DFT results

Crystal	Case	Theory	Remark	Result
H-terminated Si(111)	reaction H* + H* → H2(g) (recombinative desorption) at two neighbouring top atoms (Si-H and Ge-H), 1.15 nm² cell	r2SCAN+rVV10	this method missed its lab check on barriers	activation barrier 2.14 eV; reverse barrier (from the adsorbed products) 0.13 eV; overall barrier (largest rise from any state to a later one, desorption included) 2.14 eV
gas-phase dissociative ionization e⁻ + SnMe3(CH2Ph) → SnMe3⁺ + CH2Ph + 2 e⁻	-	r2SCAN-D4//ωB97X-D3(BJ)	not checked against measurements	thermochemical threshold energy at 0 K 8.62 eV
SbF⁻ formation by electron attachment to gas-phase SbF₂ with loss of a neutral fluorine atom	-	PBE0-D3(BJ)//ωB97X-D3(BJ)	not checked against measurements	thermochemical threshold energy at 0 K 3.13 eV
amorphous InGaZnO4 (cooled at 3 K/ps)	Zn atom (bonded to 5 O; 3.16 Å from the defect) at an O vacancy holding one H (charge +1; as H on metal; the missing O was bonded to 1 In, 1 Ga and 1 Zn; nearest metals In at 1.7 Å, Ga at 2.1 Å, Zn at 2.2 Å, Zn at 2.8 Å and Ga at 3.0 Å)	r2SCAN meta-GGA	such values missed their lab check; a learned potential made the glass	quadrupole coupling C_Q of ⁶⁷Zn 21.7 MHz; field-gradient asymmetry η 0.44
the gas-phase ion-pair formation e⁻ + ReOBr → ReO⁺ + Br⁻ + e⁻	-	r2SCAN-D4//ωB97X-D3(BJ)	not checked against measurements; a ground state's spin is unsure	thermochemical threshold energy at 0 K 9.36 eV
gaseous MoO(OMe)	name: methoxooxomolybdenum	B2GP-PLYP-D3(BJ)//ωB97X-D3(BJ)	the doublet is spin-contaminated, so the true gap may differ much	electronic energy of the doublet relative to the quartet 0.56 eV
H-capped Si(111) (every first-layer Si bearing a single H)	ordered monolayer of the alkene C6H12 (Si-H* + R-CH=CH2 → Si-CH2CH2R*, R = butyl), 3.91 molecules per nm², 2 per cell	optB88-vdW on rev-vdW-DF2 geometries	this kind of calculation missed its lab check; such changes were mostly too negative	change in work function on coating (the step in the vacuum level, with no band bending) -0.73 eV
HF-promoted hydrolytic cleavage of the B–F bond in the [B(OH)₃-F]⁻ anion in water	3 further explicit waters, etchant at 1 mol/L, dissociative path	ωB97M-V/C-PCM//B3LYP-D4	this method missed its lab check	Gibbs energy barrier at 25 °C (largest rise from the reactants or any minimum reached first) 35.1 kJ/mol; log10 of the Eyring rate per bond in s⁻¹ (25 °C, 1 mol/L of etchant) 6.7
gaseous SiF2(SMe)	name: difluoro(methanethiolato)silicon	B2GP-PLYP-D3(BJ)//ωB97X-D3(BJ)	not checked against measurements	vertical ionization energy 8.77 eV; adiabatic ionization energy 7.50 eV; vertical electron affinity 1.31 eV; adiabatic electron affinity 2.13 eV; anion vertical detachment energy 2.88 eV
Ti(OEt)4 adsorbed on hydroxylated α-Al2O3(0001), with 15.3 bridging OH per nm²	coverage 0.73 per nm², intact	rev-vdW-DF2//r2SCAN+rVV10	not checked against measurements; counts from the monomer, though the vapour can be largely dimers	adsorption energy (negative if bound) -1.38 eV
bare (-111)-oriented monoclinic HfO₂ surface	one impact of a neutral 50 eV Ar atom, incident along the normal, on a line that passes 0.80 Å from O 1.2 Å below the top and 1.59 Å from Hf 1.2 Å below the top, slab at 0 K, at the moment of the greatest force on the projectile	r2SCAN meta-GGA	not checked against measurements; one trajectory, not a mean	potential energy (relative to the slab at rest and the projectile far away) 21.40 eV
the gas-phase dissociative ionization e⁻ + Ir(EtCp) → Ir + EtCp⁺ + 2 e⁻	-	ωB97M-V//ωB97X-D3(BJ)	not checked against measurements; includes a large, rough spin-orbit shift; a ground state's spin is unsure	thermochemical threshold energy at 0 K 10.83 eV